Simulation summary

* YSc4AlN6 [Pmmm]: HSE calculated maximum gap around the Fermi energy 1.181 eV, calculated E_gap (HOMO-LUMO) 1.181 eV
* Hf3ZrO8 [C2/m]: HSE calculated maximum gap around the Fermi energy 5.473 eV, calculated E_gap (HOMO-LUMO) 5.473 eV